Computed values

monoclinic Zr$_3$InN (space group C2/m, No. 12) was studied in r2SCAN, where its orbital-resolved DOS at E$_F$ for Zr 4d (eV⁻¹ per Zr atom) equals 0.52, its orbital-resolved DOS at E$_F$ for In 5s (eV⁻¹ per In atom) equals 0.021, its orbital-resolved DOS at E$_F$ for In 5p (eV⁻¹ per In atom) equals 0.15 and its orbital-resolved DOS at E$_F$ for N 2p (eV⁻¹ per N atom) equals 0.055.
Hf2Cr3Ir (space group P63/mmc) was studied in r2SCAN, where its orbital-resolved DOS at E$_F$ for Hf 5d (eV⁻¹ per Hf atom) equals 0.57, its orbital-resolved DOS at E$_F$ for Cr 3d (eV⁻¹ per Cr atom) equals 0.74 and its orbital-resolved DOS at E$_F$ for Ir 5d (eV⁻¹ per Ir atom) equals 0.37.